Computed values

| formula | space group | case | theory | calculated energy gap [eV] |
|---|---|---|---|---|
| Hf2Ti2CN3 | #166 | +4.5% strain applied along the [0001] axis | rev-vdW-DF2 | 0.0 |
| YScInN3 | P3m1 | - | GW (G0W0@PBE) | 2.0 |